{"formula": "bare Si(100), with buckled dimers (p(2×2)) versus amorphous Si2N2O with 1.7 NH2, 3.4 OH and 3.4 NH per nm²", "case": "initial uptake of SnCl4 with no inhibitor, gas-phase precursor at a pressure of 10 Pa", "xc": "transition-state theory on r²SCAN+rVV10 (no better than guessing on published processes)", "remark": "this method missed its lab check on sticking probabilities; first steps on ideal surfaces, not a film's selectivity; one patch of a glass that a learned potential made; the slab has a lower form; this approach missed its lab check on selectivity; uptake on Si2N2O may be too high; uptake on bare Si may be too high", "common logarithm of the uptake rate on bare Si normalized to that on Si₂N₂O at 250 °C": 2.0, "common logarithm of the uptake rate on bare Si normalized to that on Si₂N₂O at 400 °C": 2.0, "common logarithm of the uptake rate on bare Si normalized to that on Si₂N₂O at 550 °C": 2.3}